First-principles data

Crystal & Case & Method & Remark & Quadrupole coupling constant C_Q of ¹¹⁵In [MHz] \\
\hline
non-crystalline InGaZnO4 & In atom (bonded to 6 O at 2.06 to 2.41 Å), defect-free, melt-quenched sample 3 & HSE06 on r2SCAN geometries & such values missed their lab check, which had only other elements; a learned potential made the glass; the sign means little, as η is near 1 & -301 \\